According to DFT (r2SCAN), an ErSi/Si(100) Schottky junction, with segregated Te has an energy per unit interface area of 0.88 J/m2.
At the DFT (r2SCAN) level, a MoSi2/Si(111) Schottky junction, with segregated Ti shows an energy per unit interface area of 1.28 J/m2.
According to DFT (r2SCAN), a NbNi3/O-terminated diamond(111) Schottky junction has an energy per unit interface area of -3.99 J/m2.
At the DFT (r2SCAN) level, a Ru2B3/ZnO(0001) Schottky junction shows an energy per unit interface area of 0.10 J/m2.
At the DFT (r2SCAN) level, Ni3Sn4 on ZnO(000-1) shows an energy per unit interface area of 1.03 J/m2.
According to DFT (r2SCAN), a ZrNi/SiGe(100) Schottky junction has an energy per unit interface area of -0.16 J/m2.
According to DFT (r2SCAN), a LaSn3/InGaAs2(110) Schottky junction has an energy per unit interface area of 0.09 J/m2.
At the DFT (r2SCAN) level, a PdCu/InGaP2(001) Schottky junction shows an energy per unit interface area of -0.06 J/m2.
According to DFT (r2SCAN), a Ti2N/Si(110) Schottky junction has an energy per unit interface area of 1.08 J/m2.
According to DFT (r2SCAN), a HfB2/AlSb(001) Schottky junction has an energy per unit interface area of 2.35 J/m2.
According to DFT (r2SCAN), a Nb3In/Ge(110) Schottky junction has an energy per unit interface area of 0.49 J/m2.
According to DFT (r2SCAN), an AgZn/O-terminated diamond(100) Schottky junction has an energy per unit interface area of -2.19 J/m2.
According to DFT (r2SCAN), a Rh2Si/BP(001) Schottky junction has an energy per unit interface area of 1.26 J/m2.
At the DFT (r2SCAN) level, Zr2Si on Si(111) shows an energy per unit interface area of 0.84 J/m2.
At the DFT (r2SCAN) level, CaGe2 on AlGaN2(000-1) shows an energy per unit interface area of 1.61 J/m2.
At the DFT (r2SCAN) level, ReSi on Si(110), with segregated Sr shows an energy per unit interface area of 1.17 J/m2.
According to DFT (r2SCAN), a Mo5Si3/c-BN(001) Schottky junction has an energy per unit interface area of 4.16 J/m2.
At the DFT (r2SCAN) level, a Mo2B/β-Ga2O3(100) Schottky junction shows an energy per unit interface area of 2.17 J/m2.
At the DFT (r2SCAN) level, a Ru2Si/Si(110) Schottky junction, with segregated Y shows an energy per unit interface area of -0.76 J/m2.
At the DFT (r2SCAN) level, a MoIr/ZnTe(001) Schottky junction shows an energy per unit interface area of 1.51 J/m2.
At the DFT (r2SCAN) level, Rh on ZnTe(110) shows an energy per unit interface area of 0.92 J/m2.
At the DFT (r2SCAN) level, a La5Si3/Si(111) Schottky junction, with segregated Te shows an energy per unit interface area of -0.55 J/m2.
According to DFT (r2SCAN), a Ni3Sn4/AlSb(110) Schottky junction has an energy per unit interface area of 0.82 J/m2.
At the DFT (r2SCAN) level, an Au3In/AlGaN2(000-1) Schottky junction shows an energy per unit interface area of 1.60 J/m2.
At the DFT (r2SCAN) level, a Sr/β-Ga2O3(100) Schottky junction shows an energy per unit interface area of -5.98 J/m2.
At the DFT (r2SCAN) level, a Sc3Si5/ZnS(001) Schottky junction shows an energy per unit interface area of -0.81 J/m2.
At the DFT (r2SCAN) level, a PdGa/c-BN(110) Schottky junction shows an energy per unit interface area of 3.89 J/m2.
According to DFT (r2SCAN), an YRh2/F-terminated diamond(100) Schottky junction has an energy per unit interface area of -2.91 J/m2.
According to DFT (r2SCAN), a LaGa2/SiGe(110) Schottky junction has an energy per unit interface area of 0.48 J/m2.
At the DFT (r2SCAN) level, a TaCr2/6H-SiC(0001) Schottky junction shows an energy per unit interface area of 2.17 J/m2.
According to DFT (r2SCAN), a Ta3Sb/In2AsP(001) Schottky junction has an energy per unit interface area of 0.37 J/m2.
At the DFT (r2SCAN) level, a Ta2Si/Si(111) Schottky junction, with segregated Hf shows an energy per unit interface area of 0.96 J/m2.